## ZrTi₄NbN₆ (space group P3m1), neutral Nb vacancy defect, 48-atom cell, from the pure elements
SevenNet-l3i5 (machine-learned potential) results
E_f: 1.13 eV

## Ba3Ti2PbO9 (space group P-3m1), neutral O vacancy (next to 1 Pb and 1 Ti), 30-atom cell, from the pure elements
PBEsol results
E_f: 1.76 eV

## Sn2Si6C7Ge (space group Cm), neutral Sn vacancy (site 2 of 2), 32-atom cell, from the pure elements
r2SCAN results
E_f: 3.81 eV

## HfPt₆Ag (space group P4/mmm), neutral Hf vacancy defect, 32-atom cell, from the pure elements
PET-OMat-S (machine-learned potential) results
E_f: 5.55 eV

## Sc₃ZrN₄ (space group Cmmm), neutral Zr vacancy defect, 32-atom cell, from the pure elements
r²SCAN+D3(BJ) results
E_f: 5.74 eV

## Au₇Sb₃ (space group P-1), neutral Au-on-Sb antisite defect (10-fold site), 30-atom cell, Au-rich
rev-vdW-DF2 results
remark: doubtful: it includes the strain energy of another functional's geometry
E_f: -0.23 eV

## BaPtAl₆ (space group P4/mmm), neutral Pt-on-Al antisite defect (5-fold site), 32-atom cell, from the pure elements
r2SCAN results
E_f: -1.98 eV

## Mo2PtAl9 (space group R3), neutral Mo vacancy (next to 12 Al), 48-atom cell, from the pure elements
HSE06 results
remark: doubtful: it includes the strain energy of another functional's geometry
E_f: 3.68 eV